[r2SCAN+U] (0001) rhombohedral BiFeO3 surface (space group R3c): γ_surf = 1.06 J m⁻²
[DFT-r2SCAN] (111) cubic HfZn surface (space group Pm-3m): γ_surf = 2.10 J m⁻²